First-principles data

Task: estimate the r2SCAN meta-GGA result for ScTiSi₂ in Amm2.
Answer: volume 16.4 Å³ per atom